Simulation summary

## Pb2O3 (Pnma)
DFT-r2SCAN results
theoretical minimum direct energy gap: 0.78 eV
theoretical Eg^SOC: 0.66 eV

## Rb2UO2Cl4·2H2O (P-1, No. 2)
DFT-r2SCAN results
remark: without LO-TO splitting
highest optical phonon frequency at Γ: 3744 cm^-1